Computed values

rev-vdW-DF2//r2SCAN+rVV10 gives the reaction Mg-O-H* + Sn(NMe2)4 → Mg-O-Sn(NMe2)3* + HNMe2 (next cycle's ligand exchange; following O-H* + MgCp2 → O-Mg(C5H5)* + CpH and then O-Mg(C5H5)* + H2O → O-Mg(OH)* + CpH; the grafted Mg is bonded to two O and one OH of the surface) on OH-terminated α-cristobalite SiO₂(101) with 4.9 OH nm⁻² as single silanols (A_cell = 1.63 nm²) (remark: r2SCAN+rVV10 missed its lab check on barriers; a barrierless path may exist; the reference surface relaxed to a lower form; the starting fragment isn't quite the equation's) an energy barrier relative to the adsorbed reactants of 0.26 eV, an energy of the activated complex with the isolated reactants taken as zero of -1.62 eV, a backward activation energy from the adsorbed product complex of 0.63 eV and an overall activation energy (maximum energy increase from any state to any later state, including desorption) of 0.96 eV.
HSE06 ΔSCF on r2SCAN geometries gives a Li dopant on a Ga site neighboring a Sn dopant on a Ga site in wurtzite GaN (charge -1, atom: Sn with 4 N at 1.99 to 2.09 Å, part of the defect) (remark: such values missed their lab check, which had only other elements) a ΔE_B(Sn 3d) relative to Sn_Ga (q = +1) of -0.96 eV.
r2SCAN on HSE06 geometries gives Ti on Hf's site next to interstitial H in HfO2 in Pca21 (charge -3, spin 1, about C1 symmetry, nucleus: Hf with 7 O at 2.05 to 2.22 Å, 3.46 Å from the atom with the most spin) (remark: hardly checked against measurements for such a metal; the electron may be partly the host's own; the isotropic part lacks core polarization) a ¹⁷⁷Hf isotropic hyperfine parameter a_iso of 4.76 MHz and a dipolar ¹⁷⁷Hf hyperfine coupling constant T (A∥ = a_iso + 2T) of -0.17 MHz.
PBE0-D3(BJ)/SMD//B3LYP-D4 gives GeH₂(SiH₃)–SiH₃ + H2O (aqueous Ge–Si cleavage, SiGe cluster model) (2 additional explicit water molecules, pure water, direct pathway without an adduct) (remark: this method missed its lab check; the change with temperature is unreliable; ωB97M-V's barriers for Ge and SiGe are far above those from measured etch rates) a log₁₀(k_TST/s⁻¹) per bond (pure H₂O, 80 °C) of -18.2 and a log₁₀(k_TST/s⁻¹) per bond (pure H₂O, 160 °C) of -13.9.
r2SCAN+rVV10 gives a short-circuited TiN(111)/Hf₀.₅Zr₀.₅O₂(001)/TiN(111) capacitor with a polar Pca2_1 film and Ti-terminated electrodes (8 cation planes thick, ordered alloy, rock-salt TiN strained to fit the film, abrupt single-domain model, polarization counted from cubic fluorite, with Sc in place of all the outermost cations and 1/2 O removed for each outermost cation at its top interface, polarized toward the top interface) (remark: not checked against measurements; the film became distorted at an interface) an out-of-plane zero-field polarization of the structure at the film center, relative to cubic fluorite of 48.7 μC/cm², a displacement field D in the middle of the film of 47.5 μC/cm², an out-of-plane strain at the film centre with respect to bulk constrained to the same in-plane lattice of 0.1 % and an average out-of-plane polar displacement of cations relative to anions in the bulk of 0.29 angstrom.
r2SCAN meta-GGA predicts that a N dopant on an O site neighboring a Zr dopant on an Al site in corundum (Al₂O₃) (charge -1, C1 symmetry, local vibrational mode: the only one) (remark: its lab check passed, but had no case like this; may lie within the host's longitudinal optical band) has a vibrational frequency in the harmonic approximation of 918 cm-1 and a harmonic vibrational frequency with the defect's ¹⁴N replaced by ¹⁵N of 899 cm-1.
r2SCAN+rVV10 gives a surface Si atom (bonded to 3 C, and to O of the adsorbate; 0.1 Å above the adsorbate-free surface's top heavy atom) beside reacted H2O (split into OH (on Si) and H (on C)) on clean 4H-SiC(112̄0) surface (surface coverage 0.93 nm⁻²) (remark: other products may be lower) a minimum Si–C bond length of 1.82 angstrom, a length of the longest silicon–carbon bond of 1.95 angstrom and a Si(surface)-O(adsorbate) bond distance of 1.65 angstrom.
BEEF-vdW on rev-vdW-DF2 geometries gives an ordered monolayer of the alkene C13H27N (Si-H* + R-CH=CH2 → Si-CH2CH2R*, R = 11-aminoundecyl) on Si(111):H (1 H per topmost Si) (packing density 3.91 molecules/nm², 2 per supercell) (remark: this kind of calculation missed its lab check; such changes were mostly too negative) a coating-induced vacuum level shift without band bending of -1.49 eV.
BEEF-vdW on rev-vdW-DF2 geometries gives an ordered monolayer of the phosphonic acid C18H39O3P (R-PO(OH)2 → RPO3* + H2, R = octadecyl) on bare Ru(0001) (3.97 molecules per nm², 1 per cell) (remark: this kind of calculation missed its lab check; such changes were mostly too negative) a work function shift relative to the uncoated surface of -0.90 eV.
LDA + Kubo-Greenwood on PBEsol geometries predicts that tungsten atoms randomly occupying aluminum lattice sites in Al₃Sc in Pm3̄m, no. 221 (mean over directions with stationary atoms, defect-to-lattice-site ratio 2.9:100, or 4% of the aluminum positions) has a residual (zero-temperature) resistivity of 64.6 μΩ-cm and a ρ_res/c (c = defect concentration) of 22 μΩ cm per % of sites.
HSE06 on r2SCAN geometries gives an In atom (bonded to 6 O; 3.23 Å from the defect) at an O vacancy holding two H (charge 0; as two H on metals; the missing O was bonded to 2 In and 1 Ga; nearest metals Ga at 2.0 Å, In at 2.0 Å, In at 2.2 Å, Ga at 3.2 Å and Ga at 3.4 Å) in amorphous In-Ga-Zn oxide (In:Ga:Zn = 3:2:1) (remark: such values missed their lab check, which had only other elements; a learned potential made the glass) a ¹¹⁵In quadrupolar coupling constant C_Q of -194 MHz.
PBEsol on rescaled r2SCAN geometries gives a pair of substitutional tungsten (replacing molybdenum) and interstitial nitrogen atoms in Mo in Im3̄m, no. 229 (108-site supercell, pair separation 2.17 Å, 4 common host neighbors, N coordinated by 5 Mo) (remark: not checked against measurements) a binding energy (positive for attraction) of -0.091 eV.